First-principles data

Compound, Case, Method, Remark, Result
hydroxylated alpha-Al₂O₃ (0001) carrying 15.3 × 10¹⁴ bridging OH/cm², "band of the symmetric C-H stretch of CH3 bonded to O (one mode per cell) at the reacting site after the step O-H* + Hf(MeCp)2Me(OMe) → O-Hf(MeCp)2(OMe)* + CH4, 1.4 nm² surface cell", r²SCAN+rVV10, the product may have lower forms, mean length of the stretching bonds 1.103 Å; Cartesian force constant between the bond's two atoms (along the bond) 26.8 eV/Å²
clean Ru(0001) single-crystal surface, "ordered monolayer of the phosphonic acid C12H24F3O3P (R-PO(OH)2 → RPO3H* + ½ H2, R = 12,12,12-trifluorododecyl), grafting density 3.97 molecules/nm², 1 per simulation cell", BEEF-vdW on rev-vdW-DF2 geometries, not checked against measurements, "reaction energy per molecule (from the uncoated surface and the gas, negative if favourable) -2.35 eV; work function of the uncoated surface 5.23 eV"